LiCu6In [P-6m2]; PET-OMAD-S (machine-learned potential); bulk modulus: 112 GPa
CsNa₄CuO₂Se [P4/mmm]; HSE12; bulk modulus: 33 GPa
PtSe2Br6 [P-1]; rev-vdW-DF2; bulk modulus: 13 GPa
Ca2Cu2SbAs [Imma]; DFT (PBEsol); bulk modulus: 63 GPa